DFT results

BeSeO3·H2O (P2_12_12_1), O-site vacancy (VO), at (0.23, 0.42, 0.14) on Wyckoff site 4a, growth optimized to form this defect / r2SCAN with HSE06 band edges (remark: further charges may be stable) / formation energy (charge +2, Fermi level at VBM): -2.27 eV / formation energy (charge +1, Fermi level at VBM): 0.80 eV / formation energy (charge 0, Fermi level at VBM): 2.89 eV
RbHfF5 (Cmce), Sr on Rb's site / r2SCAN with HSE06 band edges (remark: further charges may be stable) / number of unpaired electrons per defect of charge +1: 0.00 / number of unpaired electrons per defect of charge 0: 1
rock-salt scandium nitride (110) (Fm-3m), terminated by ScN over ScN / r2SCAN / outward relaxation of surface Sc atoms relative to the slab center: -0.13 Å / outward relaxation of surface N atoms relative to the slab center: -0.12 Å
orthorhombic BaCu2S2 (100), terminated by Ba over S / r2SCAN / outward relaxation of surface Ba atoms relative to the slab center: -0.54 Å